First-principles data

formula; symmetry; system; functional; remark; result
BTeZr2; P63/mmc, #194; -; r2SCAN; -; formation energy per atom -0.95 eV per atom
ordered In0.5Ga0.25Al0.25N; R3m, #160; -; evGW0@PBEsol; -; calculated VBM–CBM gap 1.30 eV
Ga2HfPt; Cmcm, #63; -; HSE06; -; "density of electronic states g(E) within roughly 0.4 eV on either side of the Fermi level 0.276 states/eV per atom; Voigt–Reuss–Hill shear modulus 69.66 GPa; modulus of elasticity (Hill average) 182.4 GPa; highest Gamma-point phonon wavenumber of the calculated cell 255.0 1/cm; polycrystalline Poisson's ratio ν (Hill average) 0.309; v_L (polycrystal) 4.443 km s⁻¹"
PbTe2; Pa-3, #205; -; PBEsol; -; "ρ_calc 6.942 g/cm³; average nearest-neighbor distance ⟨d_NN⟩ 2.914 angstrom; unit-cell edge length a 7.620 angstrom; average distance from the Te site to its first coordination shell 2.763 angstrom"
CrMg2O8S; Amm2, #38; -; AM05; doubtful; hole effective mass (harmonic mean over directions) 1.935 m_0
NbO10P2Sb; P4mm, #99; biaxial ε_∥ = +0.8%, (001) plane; r2SCAN; -; "E(ε) − E(0) 1.848 meV atom⁻¹; avg. in-plane stress (+ = tension) 3.148 GPa"
S2Se4Sn2Ti; P-3m1, #164; -; rVV10; -; "single-crystal elastic constant C44 7.21 GPa; polycrystalline Poisson's ratio ν (Hill average) 0.288"
ScHfAu2; Fm-3m; -; PET-OMat-S (machine-learned potential); -; bulk elastic modulus 123 GPa